DFT results

compound & case & functional & mean N–host bond length at a layer-9 site [Å] \\
\hline
clean Ge(001)-(2×1) surface & neutral N atom on Ge's site, 1.28 nm² surface cell & r²SCAN+rVV10 & 2.13 \\